B2 MgAu [Pm-3m], (110) surface, 4.7 Å film by PBE -> surface energy 0.8 J/m²
rutile MoO2 [P42/mnm], (001) surface, 5.4 Å film by WC -> density of states within about 0.2 eV of the Fermi energy 0.304 states/eV per atom
BN [P-6m2, #187], nanosheet, 3L by GLLB-SC -> electron effective mass 0.54 m₀
ScZrGa2Ge2 [C2], Hf substituting for Sc, 1 in 6 by r2SCAN+rVV10 -> density of states within about 0.4 eV of the Fermi energy 0.391 states/eV per atom
BiSb<sub>5</sub>As<sub>6</sub> [Cm, #8] by SevenNet-l3i5 (machine-learned potential) -> V/N 28 A^3/atom
hexagonal GdCl<sub>3</sub>(0001) surface, 6.1-Å-thick slab by revPBE -> magnetic moment 1.8 μ_B/atom
LaLuO3 [P3m1] by MACE-MPA-0+D3(BJ) (machine-learned potential) -> frequency of the lowest Γ-point optical mode (negative values denote imaginary frequencies) 85.65 1/cm
SnPb<sub>3</sub> intermetallic [Cm, #8] by PBE -> V/N 42 A^3/atom
magnesium iridium silicide (MgIr<sub>2</sub>Si) [Fm-3m, #225], (110) surface plane, 8.4-Å-thick slab by optB88-vdW (remark: doubtful: it includes the strain energy of another functional's geometry) -> surface energy 1.3 J/m²
GaBO2S [Ima2], (010) surface, 13.5 Å film by HSE06@PBE -> EA 4.8 eV
hcp Lu(10-10) surface, 12.2-Å-thick slab by PBE -> surface energy 1.1 J/m²
alpha-Fe(111) surface, 4.0-Å-thick slab by RPBE -> density of states within about 0.2 eV of the Fermi energy 1.151 states/eV per atom, spin polarization near E<sub>F</sub> -7.98 %, largest atomic spin magnetic moment 2.791 Bohr magnetons
TiNbCo<sub>4</sub> intermetallic [F-43m, #216], neutral Ti vacancy, 24-atom supercell, referenced to the pure elements by PBEsol -> formation energy 3.0 eV
monoclinic HfSnTe2S2 [#10] by PBE+D3(BJ) -> formation enthalpy -0.8 eV per atom
ordered SnS<sub>0.5</sub>Se<sub>0.5</sub>(11-20) surface [R-3m, #166], 4.1-Å-thick slab by HSE06 -> computed E<sub>g</sub> (direct) 2.039 eV
ordered In<sub>0.5</sub>Ga<sub>0.5</sub>Se [P-3m1, #164], nanosheet, 2L by PBE+D3(BJ) -> computed VBM–CBM gap 1.1 eV